First-principles data

At the ωB97X-D3(BJ) level, the gas-phase oxidative addition RhCl3 + SiHCl3 → RhH(SiCl3)Cl3 (remark: a species has a lower, rearranged form; the bond is only partly broken in the product) shows a Si···H distance for the cleaved bond in the product of 1.88 Å, a MBO(Si···H) for the cleaved bond in the product of 0.28, an interatomic distance R(Rh-Si) of the newly created bond in the product of 2.27 Å, a Mayer bond order of the product's new rhodium–silicon bond of 0.83, an interatomic distance R(Rh-H) of the newly created bond in the product of 1.53 Å and a Mayer bond order of the product's new rhodium–hydrogen bond of 0.63.
According to rev-vdW-DF2, the reaction cyclo[C(CH3)CH2CH2CHCH]* → MeCpH* + H* on Rh(100) (MeCpH: 1-methylcyclopentadiene) has a carbon-hydrogen distance in the activated complex (bond being broken) of 1.40 Å, an abs(ν_imag) at the TS, rigid slab of 586 cm-1, a net charge on the adsorbate at the saddle point (Bader partitioning) of -0.12 e and a zero-point energy correction to the forward activation energy of -0.13 eV.
According to rev-vdW-DF2, Ti(CH₃)Cl₃/Al-terminated Al₃Ti(110) with an Ti precoverage of 17.9 nm⁻² (1.4 nm² surface supercell) (remark: the surface itself rearranges; the program warned about an electronic state; the layer rearranges into a lower form than its reference; it may split as it lands) has a ΔΦ (after minus before adsorption) of 0.32 eV and an ω_max of the adsorbate (harmonic) of 2858 cm-1.
At the DFT-r2SCAN level, an O atom (bonded to 1 In, 1 Ga and 2 Zn; 3.42 Å from the defect) at an O vacancy holding one H (charge +1; as H on metal; the missing O was bonded to 4 Zn; nearest metals Zn at 1.9 Å, Zn at 1.9 Å, Zn at 1.9 Å, Zn at 2.2 Å and Ga at 3.4 Å) in amorphous phase of In-Ga-Zn-O with 5:1:6 cation stoichiometry (remark: such values missed their lab check; a learned potential made the glass) shows a ¹⁷O C_Q of -1.38 MHz and an electric-field-gradient (EFG) asymmetry η of 0.86.